DFT results

Calculations on a cubic Nd₃S₄(100) slab in I-43d, #220 (half a plane of Nd termination above 2 S) with DFT-r2SCAN yield an outward shift δz of outer Nd atoms with respect to mid-slab of -0.24 Å.
With DFT-r2SCAN, we obtain for a random alloy of Ni3Si0.25Fe0.75 in Pm-3m an average sphere-integrated spin moment magnitude per Ni atom of 0.70 μB and an average sphere-integrated spin moment magnitude per Fe atom of 3.21 μB.
With r2SCAN+rVV10 with HSE06 band edges, we obtain for H in an interstitial position in orthorhombic CsSmSiS₄ in P2₁2₁2₁, #19 (in the growth limit that most favours this defect) a formation energy at the VBM for charge state +1 of -0.29 eV, a formation energy at the VBM for charge state 0 of 2.67 eV and a formation energy at the VBM for charge state -1 of 4.58 eV.
With r2SCAN with HSE06 band edges, we obtain for a Ca vacancy in rhombohedral CaY₂ZrO₆ in R3, #146 (remark: further charges may be stable) a zero-phonon line for electron capture in charge state -1 of 4.47 eV, a relaxation energy E_rel (electron capture, initial charge -1) of 1.34 eV, an average phonon energy ⟨ħω⟩ for electron trapping at a defect of charge -1 of 56 meV, a lower-bound estimate of the Huang–Rhys parameter S for electron trapping in charge state -1 of 24.1, a classical ΔE_b for nonradiative electron capture at charge -1 of 1.84 eV and a PL peak position for radiative electron capture by the -1 charge state of 3.14 eV.
Calculations on a tetragonal AgCd₂GaTe₄(110) slab in I-42m, #121 (Te termination above 2 Cd, from the bulk band edges) with r2SCAN+rVV10 yield an EA of 4.40 eV.
Calculations on triclinic TlBiHg₂Br₈ in P-1, #2 with r2SCAN+rVV10 yield an energy cost of exfoliation per unit area (ΔE_exf) of 13.4 meV Å⁻², an exfoliation energy per atom of 73 meV atom⁻¹, a monolayer ionization potential of 6.91 eV and a depth of the monolayer conduction band minimum below the vacuum level of 4.23 eV.
With DFT-r2SCAN, we obtain for a Heusler Ni₂ZnGe(100) slab (half a plane of ZnGe termination above 2 Ni) a work function Φ of 4.36 eV.
Calculations on a monoclinic SrP₂O₆(011) slab in P2₁/c, #14 (half a plane of O termination above O, PO, half a plane of O and O, from the bulk band edges) with DFT-HSE06 yield an ionization energy of 10.64 eV.
With DFT-r2SCAN, we obtain for a monoclinic LaMo₂SbO₉(10-1) slab in C2/c, #15 (Sb termination above half a plane of O, O, O, Mo, half a plane of O and MoO) a calculated forbidden gap width at the crystal surface of 3.41 eV.
With r2SCAN+rVV10, we obtain for an orthorhombic Bi₃GaS₆(010) slab in Cmc2₁, #36 (2 S termination above S and 3 Bi) a calculated forbidden gap width at the crystal surface of 1.52 eV.
With r2SCAN with HSE06 band edges, we obtain for a Fr vacancy in trigonal Fr₃Lu(PO₄)₂ in P-3m1, #164 (2d site at (1/3, 2/3, 0.23)) (remark: further charges may be stable) an acceptor ionization energy (0/-1) of 1.32 eV and a (0/-1) level's depth below the conduction band minimum of 4.76 eV.
Calculations on the (100) surface of Cd4Al6O12Te in I-43m (ending in half a plane of Al over 2 Cd) with DFT-r2SCAN yield a filled surface-state position with respect to the VB maximum of 1.75 eV and a directionally averaged tensile surface stress of -2.2 N/m.
With DFT-HSE06, we obtain for the (110) surface of BaAuSeF in Cmme (ending in half a plane of Au over BaSeF, from the bulk band edges) an ionization energy of 4.56 eV.
With DFT-r2SCAN, we obtain for a neutral B vacancy in BaB2S4 in Cc (site 4a at 0.31 0.13 0.59, B-rich) a formation energy of 3.08 eV.
Calculations on H in an interstitial position in triclinic Sr₃Ge₂B₆O₁₆ in P-1, #2 with r2SCAN with HSE06 band edges yield a (+1/-1) level relative to the valence band maximum of 3.81 eV and a (+1/-1) level's depth below the conduction band minimum of 2.80 eV.
With r2SCAN+rVV10 with HSE06 band edges, we obtain for substitutional Se on the As site in trigonal SrMg₂As₂ in P-3m1, #164 (in the growth limit that most favours this defect) (remark: further charges may be stable) a formation energy at the VBM for charge state +1 of -0.97 eV and a formation energy at the VBM for charge state 0 of 0.95 eV.
With r2SCAN+rVV10 with HSE06 band edges, we obtain for substitutional N on the S site in rhombohedral KLaS₂ in R-3m, #166 a zero-phonon line for electron capture in charge state 0 of 2.22 eV, a relaxation energy E_rel (electron capture, initial charge 0) of 0.63 eV, an average phonon energy ⟨ħω⟩ for electron trapping at a defect of charge 0 of 27 meV, a lower-bound estimate of the Huang–Rhys parameter S for electron trapping in charge state 0 of 23.6, a classical ΔE_b for nonradiative electron capture at charge 0 of 1.00 eV and a PL peak position for radiative electron capture by the 0 charge state of 1.59 eV.
Calculations on a random alloy of Nb0.25Ta0.75S2 in P63/mmc with r2SCAN+rVV10 yield an average sphere-integrated spin moment magnitude per Nb atom of 0.18 μB and an average sphere-integrated spin moment magnitude per Ta atom of 0.18 μB.
Calculations on an orthorhombic La₂Ir₃Sb₄(001) slab in Pnma, #62 (Sb (out of IrSb) termination above half a plane of La, Ir (out of IrSb), Sb, La, IrSb₂, Ir, Ir, IrSb₂, La, Sb, IrSb, 2 La, IrSb and Sb) with DFT-r2SCAN yield a directionally averaged tensile surface stress of 0.0 N/m.
Calculations on a tetragonal SrRh₂B₂N(101) slab in I4/mmm, #139 (half a plane of Sr termination above Rh) with DFT-r2SCAN yield an outward shift δz of outer Sr atoms with respect to mid-slab of -0.11 Å.
With DFT-r2SCAN, we obtain for an orthorhombic YBO₂Se(130) slab in Cmc2₁, #36 (Se termination above O) an outward shift δz of outer Se atoms with respect to mid-slab of -0.10 Å.
With DFT-r2SCAN, we obtain for the (001) surface of BaAl2O4 in P212121 (ending in Al2O3 over Al2O3, from the bulk band edges) an EA of 2.25 eV.
With r2SCAN with HSE06 band edges, we obtain for N on Sb's site in YPtSb in F-43m (in the growth that favours it most) a formation energy for E_F in the middle of the band gap of 4.11 eV.
Calculations on a rhombohedral NiFe₅O₈(01-12) slab in R-3m, #166 (half a plane of Fe termination above NiFeO₄) with DFT-r2SCAN yield a work function Φ of 4.28 eV.
With DFT-r2SCAN, we obtain for an orthorhombic BaMg₂O₃(011) slab in Immm, #71 (half a plane of Ba termination above O, from the bulk band edges) an EA of -0.24 eV.
With r2SCAN+rVV10 with HSE06 band edges, we obtain for a Sn vacancy in berndtite (SnS₂) in P-3m1, #164 (in the growth limit that most favours this defect) (remark: further charges may be stable) a formation energy for E_F in the middle of the band gap of 2.36 eV.
Calculations on the (11-21) surface of hexagonal Pd2Ge in P-62m (ending in Ge over Pd and, on the other side, ending in 2 Ge over 2 Pd) with DFT-r2SCAN yield a mean E_surf of 1.27 J/m² and a mean tensile surface stress averaged over in-plane directions of 1.8 N/m.
With DFT-r2SCAN, we obtain for a neutral Nb vacancy in fergusonite LaNbO4 in C2/c (Nb-rich) a formation energy before relaxation of 18.64 eV and a ΔM_tot of 1 μB.
With r2SCAN with HSE06 band edges, we obtain for H in an interstitial position in tetragonal Na₅Nd₄Si₄O₁₆F in I-4, #82 (remark: 4f levels left out) a (+1/-1) level relative to the valence band maximum of 4.16 eV and a (+1/-1) level's depth below the conduction band minimum of 2.16 eV.
Calculations on a hexagonal Ti₄GeC₃(10-10) slab in P6₃/mmc, #194 (Ge (out of Ti₂GeC₂) termination above 2 Ti (out of Ti₄C₂), 2 C (out of Ti₂GeC₂), Ti₂Ge (out of Ti₂GeC₂), Ti₂C₂ (out of Ti₄C₂), Ti₂C₂ (out of Ti₂GeC₂) and Ti₂GeC₂) with DFT-r2SCAN yield a work function Φ of 3.99 eV.
With DD-RSH-CAM, we obtain for an O vacancy in orthorhombic ordered Sr₀.₅Ca₀.₅CO₃ in Pmc2₁, #26 (Wyckoff position 2b at (0.5, 0.15, 0.88)) a (+2/+1) level relative to the valence band maximum of 3.87 eV, a (+2/+1) level's depth below the conduction band minimum of 5.57 eV, a (+1/0) level relative to the valence band maximum of 4.66 eV, a donor ionization energy (+1/0) of 4.79 eV, an acceptor ionization energy (0/-1) of 7.99 eV and a (0/-1) level's depth below the conduction band minimum of 1.46 eV.
Calculations on the O–O complex (O_P–O_P) in zincblende InP in F-43m, #216 with DFT-r2SCAN yield a metastable (+2/+1) level relative to the valence band maximum of 0.37 eV and a metastable (+1/0) level relative to the valence band maximum of 0.40 eV.